Calculated properties

Calculations on tetragonal ordered Hf<sub>1.5</sub>Ti<sub>0.5</sub>CN (P4mm, tetragonal) with PBEsol yield a theoretical band gap of 0.00 eV. Calculations on tetragonal ordered CsMgP<sub>0.5</sub>As<sub>0.5</sub> (P4mm, tetragonal) with PBEsol yield a theoretical band gap of 1.20 eV. Calculations on tetragonal SrAgIrGe<sub>2</sub> (I-4m2, tetragonal) with HSEsol+SOC yield a theoretical band gap of 0.00 eV. Calculations on cadmium germanium diphosphide chalcopyrite ((001) biaxial strain, ε<sub>∥</sub> = +1%, ε<sub>⊥</sub> = 0) with SCAN+rVV10 yield a theoretical band gap of 1.03 eV. Experiment gives unstrained CdGeP2 (chalcopyrite, I-42d) a band gap of 1.72 eV.